compound, system, method, remark, ⁸⁹Y isotropic hyperfine coupling constant [MHz], ⁸⁹Y dipolar hyperfine coupling constant T (A∥ = A_iso + 2T) [MHz]
bixbyite yttrium sesquioxide, "substitutional F on the O site paired with substitutional F on the O site, charge -1, spin 1/2, about C1 symmetry, nucleus: Y with 6 O at 2.24 to 2.37 Å, 3.74 Å from the atom with the most spin", PBEsol on HSE06 geometries, "hardly checked against measurements for such a metal; the orbital term is left out, and may be large; the isotropic part lacks core polarization", -17.2, -2.52